DFT results

Ga3Ti [Pm-3m, no. 221], using the TiAl3 cell parameters
functional: hybrid DFT (HSE06)
density of states within about 0.2 eV of the Fermi level: 0.488 states/eV per atom
mean Fermi velocity: 6.160 10⁵ m/s

CoIrScGe [F-43m, no. 216]
functional: PET-OMat-S (machine-learned potential)
remark: without LO-TO splitting
highest zone-center phonon frequency: 276 cm⁻¹